The (101) surface of Zr2TaGe2 (P4/mbm) (9.9 Å film) was studied in rVV10 (remark: doubtful: it includes the strain energy of another functional's geometry), where its surface energy per unit area equals 2.23 J m⁻².
Within PET-MAD-S 1.6 (machine-learned potential), neutral interstitial carbon in Ca2RhPt3Ga4 (P-4m2, tetragonal) (30-atom host supercell, chemical potentials taken from the elemental phases) is found to have a defect formation enthalpy ΔHf of 2.88 eV.
A chromium substitutional on iron (site 1 of 3) in Fe6Pt3PdNi2 (P4/mmm, tetragonal) (doped with 16.7% chromium) was studied in mBEEF, where its density of states N(E) averaged over approximately EF ± 0.4 eV equals 0.687 states/eV per atom, its spin polarization ratio near the Fermi energy equals -30.68 %, its M_tot per cell equals 20.12 μ_B and its highest spin moment of any atom equals 3.150 μ_B.
Within r2SCAN+SOC, the (001) HfTi5In6 surface (Immm, orthorhombic) (slab thickness = 6.3 Å) is found to have a surface energy per unit area of 1.39 J m⁻².
Within MS-B86bl, the (110) MgLa2Y surface (P4mm, tetragonal) (slab thickness = 7.8 Å) is found to have a density of states N(E) averaged over approximately EF ± 0.2 eV of 1.384 states/eV per atom.
A 2D form of Zr4S5SeTe2 (Pm, monoclinic) (1L) was studied in rVV10, where its density of states N(E) averaged over approximately EF ± 0.2 eV equals 0.175 states/eV per atom.
Cs2Tl3I4Br (C2/m, monoclinic) was studied in r²SCAN, where its me* equals 1.08 m0.
Within r2SCAN+D3(BJ), Te6As3P5 (Pm, monoclinic) (remark: doubtful: it includes the strain energy of another functional's geometry) is found to have an E_f of 0.17 eV per atom.